Within r2SCAN+rVV10, bis(cyclopentadienyl)ruthenium adsorbed on bare TiN(100) slab (A = 1.16 nm² per cell) is found to have a change in surface dipole moment per simulation cell upon adsorption (positive when its positive end faces outward) of 0.23 e Å, a work function change upon adsorption of -0.38 eV, a zero-point energy (ZPE) contribution to the adsorption energy of 0.00 eV and a molar entropy of adsorption (harmonic) at 250 °C and 1 bar of -152 J/(mol K). W(CO)6 adsorbed on amorphous Al2O3 with 7.2 OH per nm² (1.11 nm² cell) was studied in r2SCAN+rVV10 (remark: includes a surface proton's move; one patch of a glass that a learned potential made; the slab has a lower form), where its change in surface dipole moment per simulation cell upon adsorption (positive when its positive end faces outward) equals -0.06 e Å, its zero-point energy (ZPE) contribution to the adsorption energy equals 0.03 eV and its molar entropy of adsorption (harmonic) at 250 °C and 1 bar equals -180 J/(mol K). WF6 adsorbed on bare ruthenium(0001) (A = 1.01 nm² per cell) was studied in r2SCAN+rVV10, where its change in surface dipole moment per simulation cell upon adsorption (positive when its positive end faces outward) equals -0.52 e Å, its work function change upon adsorption equals 0.89 eV, its zero-point energy (ZPE) contribution to the adsorption energy equals -0.01 eV and its molar entropy of adsorption (harmonic) at 250 °C and 1 bar equals -173 J/(mol K). Within r2SCAN+rVV10, Si3H8 adsorbed on amorphous SiO₂ with a methylated surface, used as a model of SiOCH, having 2.8 Si-CH₃ and 1.4 OH per square nanometer (A = 1.45 nm² per cell) (remark: one patch of a glass that a learned potential made; the slab may have a lower form) is found to have a change in surface dipole moment per simulation cell upon adsorption (positive when its positive end faces outward) of -0.07 e Å, a zero-point energy (ZPE) contribution to the adsorption energy of 0.04 eV and a molar entropy of adsorption (harmonic) at 250 °C and 1 bar of -163 J/(mol K).